According to PBEsol, SnSi2 (I-4m2) (at 6 GPa) (remark: without LO-TO splitting) has a top optical phonon of 479 cm-1. According to HSE06, cubic Ir3V (Pm-3m) (remark: without LO-TO splitting) has a top optical phonon of 196 cm-1. According to r2SCAN, orthorhombic GaInO4Zn (Imma) (remark: without LO-TO splitting) has a top optical phonon of 647 cm-1. According to PET-MAD-S 1.6 (machine-learned potential), rhombohedral Mo4Nb2TaTi (R-3m) (remark: without LO-TO splitting) has a top optical phonon of 234 cm-1. According to rigid-ion Morse (force field), Sr6SnO8 (Fm-3m) (remark: without LO-TO splitting) has a top optical phonon of 614 cm-1. According to HSE06, Y3Au2Ga (P4/mmm) (+0.75% uniaxial strain along [100]) (remark: without LO-TO splitting) has a top optical phonon of 173 cm-1. At the LDA level, K2SnH6 (P-3m1) (remark: without LO-TO splitting) shows a top optical phonon of 1569 cm-1. According to PBEsol, trigonal Cu3In2Ni (P-3m1) (remark: without LO-TO splitting) has a top optical phonon of 201 cm-1.